Q: What does rev-vdW-DF2 give for an adlayer of Me-amd on Si-terminated IrSi(011) (axes b < a < c) (1.57 nm² cell, Me-amd: N,N'-dimethylacetamidinate) (remark: not checked against measurements; a forced packing, past saturation)?
A: The mean formation energy per adsorbate (4.4 per nm², against CH4(g), NH3(g) and H2(g)) is 3.58 eV and the mean formation energy per adsorbate (5.1 per nm², against CH4(g), NH3(g) and H2(g)) is 3.97 eV.

Task: estimate the optB88-vdW//rev-vdW-DF2 result for layer of F adatoms on the Si-terminated (101̄2) surface of TaSi₂ (simulation cell of 1.53 nm² in the surface plane) (remark: not checked against measurements).
Answer: mean formation energy per adsorbate (0.7 per nm², against F2(g)) -3.97 eV, mean formation energy per adsorbate (2.0 per nm², against F2(g)) -3.95 eV and mean formation energy per adsorbate (5.9 per nm², against F2(g)) -3.97 eV

Task: estimate the optB88-vdW//rev-vdW-DF2 result for an adlayer of TiCp on Si-terminated TiSi(210) (axes b < c < a) (simulation cell of 1.95 nm² in the surface plane) (remark: not checked against measurements; the program warned about an electronic state).
Answer: mean formation energy per adsorbate (4.1 per nm², against Ti(s), CH4(g) and H2(g)) 4.24 eV

Q: What does r²SCAN+rVV10//rev-vdW-DF2 give for Si adatom layer on the (101̄5) face of ruthenium (simulation cell of 1.35 nm² in the surface plane)?
A: The mean formation energy per adsorbate (0.7 per nm², against SiH4(g) and H2(g)) is -2.45 eV, the mean formation energy per adsorbate (3.0 per nm², against SiH4(g) and H2(g)) is -2.23 eV, the mean formation energy per adsorbate (5.9 per nm², against SiH4(g) and H2(g)) is -2.10 eV, the mean formation energy per adsorbate (7.4 per nm², against SiH4(g) and H2(g)) is -1.97 eV, the mean formation energy per adsorbate (8.9 per nm², against SiH4(g) and H2(g)) is -1.82 eV and the mean formation energy per adsorbate (11.8 per nm², against SiH4(g) and H2(g)) is -1.57 eV.

Q: What does RPBE//rev-vdW-DF2 give for an adlayer of atomic Br on Rh(111) (1.01 nm² cell)?
A: The mean formation energy per adsorbate (1.0 per nm², against Br2(g)) is -1.61 eV, the mean formation energy per adsorbate (3.0 per nm², against Br2(g)) is -1.58 eV, the mean formation energy per adsorbate (4.0 per nm², against Br2(g)) is -1.57 eV, the mean formation energy per adsorbate (5.0 per nm², against Br2(g)) is -1.49 eV, the mean formation energy per adsorbate (6.0 per nm², against Br2(g)) is -1.40 eV and the mean formation energy per adsorbate (7.0 per nm², against Br2(g)) is -1.32 eV.

Q: What does optB88-vdW//rev-vdW-DF2 give for layer of H adatoms on the Al-terminated (110) surface of Al₃Ti (simulation cell of 1.4 nm² in the surface plane) (remark: not checked against measurements; the surface itself rearranges)?
A: The mean formation energy per adsorbate (23.6 per nm², against H2(g)) is -0.07 eV.

Task: estimate the RPBE//rev-vdW-DF2 result for an adlayer of CH3O on Mo/N-terminated β-Mo2N(001) (1.08 nm² cell) (remark: not checked against measurements).
Answer: mean formation energy per adsorbate (0.9 per nm², against CH4(g), H2O(g) and H2(g)) 0.67 eV, mean formation energy per adsorbate (2.8 per nm², against CH4(g), H2O(g) and H2(g)) 0.82 eV, mean formation energy per adsorbate (4.6 per nm², against CH4(g), H2O(g) and H2(g)) 0.80 eV, mean formation energy per adsorbate (5.6 per nm², against CH4(g), H2O(g) and H2(g)) 0.80 eV, mean formation energy per adsorbate (7.4 per nm², against CH4(g), H2O(g) and H2(g)) 0.88 eV and mean formation energy per adsorbate (8.3 per nm², against CH4(g), H2O(g) and H2(g)) 0.93 eV

Q: What does optB88-vdW//rev-vdW-DF2 give for CHC adsorbed on Al-terminated θ-CuAl₂(001) (simulation cell of 1.46 nm² in the surface plane) (remark: not checked against measurements; the surface itself rearranges; may be far too high, as forms that rebuild the surface were set aside)?
A: The mean formation energy per adsorbate (8.2 per nm², against CH4(g) and H2(g)) is 3.39 eV and the mean formation energy per adsorbate (9.6 per nm², against CH4(g) and H2(g)) is 3.48 eV.

Q: What does rev-vdW-DF2 give for an adlayer of CH3C on Si-terminated NbSi2(10-12) (1.53 nm² cell) (remark: not checked against measurements)?
A: The mean formation energy per adsorbate (0.7 per nm², against CH4(g) and H2(g)) is 1.33 eV, the mean formation energy per adsorbate (2.6 per nm², against CH4(g) and H2(g)) is 1.42 eV, the mean formation energy per adsorbate (3.9 per nm², against CH4(g) and H2(g)) is 1.54 eV and the mean formation energy per adsorbate (4.6 per nm², against CH4(g) and H2(g)) is 1.65 eV.

Q: What does optB88-vdW//rev-vdW-DF2 give for an adlayer of BH on Ir(211) (1.09 nm² cell)?
A: The mean formation energy per adsorbate (20.1 per nm², against BH3(g) and H2(g)) is -1.54 eV, the mean formation energy per adsorbate (21.0 per nm², against BH3(g) and H2(g)) is -1.47 eV, the mean formation energy per adsorbate (21.9 per nm², against BH3(g) and H2(g)) is -1.42 eV and the mean formation energy per adsorbate (23.8 per nm², against BH3(g) and H2(g)) is -1.29 eV.

Task: estimate the optB88-vdW//rev-vdW-DF2 result for the SiH₃ adlayer on the Si/Ti-terminated C54-TiSi₂(131) surface (a < b < c) (simulation cell of 1.11 nm² in the surface plane) (remark: not checked against measurements).
Answer: mean formation energy per adsorbate (0.9 per nm², against SiH4(g) and H2(g)) -1.31 eV, mean formation energy per adsorbate (1.8 per nm², against SiH4(g) and H2(g)) -1.23 eV, mean formation energy per adsorbate (2.7 per nm², against SiH4(g) and H2(g)) -1.15 eV, mean formation energy per adsorbate (3.6 per nm², against SiH4(g) and H2(g)) -0.99 eV, mean formation energy per adsorbate (4.5 per nm², against SiH4(g) and H2(g)) -0.90 eV and mean formation energy per adsorbate (5.4 per nm², against SiH4(g) and H2(g)) -0.85 eV

Q: What does rev-vdW-DF2 give for an adlayer of Me-amd on Si-terminated CoSi2(111) (1.12 nm² cell, Me-amd: N,N'-dimethylacetamidinate) (remark: not checked against measurements; the surface itself rearranges; a forced packing, past saturation; the thin slab's top layer has slid)?
A: The mean formation energy per adsorbate (4.5 per nm², against CH4(g), NH3(g) and H2(g)) is 4.24 eV and the mean formation energy per adsorbate (5.4 per nm², against CH4(g), NH3(g) and H2(g)) is 4.81 eV.

Task: estimate the RPBE//rev-vdW-DF2 result for N(CH₃)₂ adsorbed on Si-terminated tetragonal MoSi₂(112) (simulation cell of 1.24 nm² in the surface plane) (remark: not checked against measurements).
Answer: mean formation energy per adsorbate (0.8 per nm², against CH4(g), NH3(g) and H2(g)) 1.52 eV, mean formation energy per adsorbate (1.6 per nm², against CH4(g), NH3(g) and H2(g)) 1.55 eV, mean formation energy per adsorbate (2.4 per nm², against CH4(g), NH3(g) and H2(g)) 1.66 eV, mean formation energy per adsorbate (3.2 per nm², against CH4(g), NH3(g) and H2(g)) 1.74 eV, mean formation energy per adsorbate (4.0 per nm², against CH4(g), NH3(g) and H2(g)) 1.89 eV and mean formation energy per adsorbate (4.8 per nm², against CH4(g), NH3(g) and H2(g)) 2.09 eV

Task: estimate the r²SCAN+rVV10//rev-vdW-DF2 result for CN adsorbed on N/Ti-terminated TiN(100) (simulation cell of 1.07 nm² in the surface plane) (remark: not checked against measurements).
Answer: mean formation energy per adsorbate (0.9 per nm², against CH4(g), NH3(g) and H2(g)) 2.45 eV, mean formation energy per adsorbate (1.9 per nm², against CH4(g), NH3(g) and H2(g)) 2.54 eV, mean formation energy per adsorbate (2.8 per nm², against CH4(g), NH3(g) and H2(g)) 2.62 eV, mean formation energy per adsorbate (3.7 per nm², against CH4(g), NH3(g) and H2(g)) 2.70 eV, mean formation energy per adsorbate (4.7 per nm², against CH4(g), NH3(g) and H2(g)) 2.77 eV and mean formation energy per adsorbate (5.6 per nm², against CH4(g), NH3(g) and H2(g)) 2.84 eV

Q: What does RPBE//rev-vdW-DF2 give for an adlayer of atomic I on Al-terminated Al3Ta(110) (1.4 nm² cell) (remark: not checked against measurements)?
A: The mean formation energy per adsorbate (6.5 per nm², against I2(g)) is -0.97 eV.

Task: estimate the r²SCAN+rVV10//rev-vdW-DF2 result for HCOO-covered Mo(111) (simulation cell of 1.2 nm² in the surface plane) (remark: the surface itself rearranges).
Answer: mean formation energy per adsorbate (11.6 per nm², against H2O(g), CH4(g) and H2(g)) 1.06 eV